DFT results

Crystal & Symmetry & System & Method & Remark & Formation energy for E$_{F}$ in the middle of the band gap [eV] \\
\hline
AgAuCl$_{4}$ (silver tetrachloroaurate) & C2/c, #15 & F incorporated on the Cl sublattice, Wyckoff site 8f, x = 0.12, y = 0.02, z = 0.41, chemical potentials fixed by the decomposition phases & r²SCAN+rVV10 with HSE06 band edges & - & 0.15 \\
BaAg$_{2}$SnSe$_{4}$ (barium silver tin selenide) & I222, #23 & Sn antisite on the Ba site, growth conditions most conducive to defect formation & r²SCAN+rVV10 with HSE06 band edges & further charges may be stable & 0.77 \\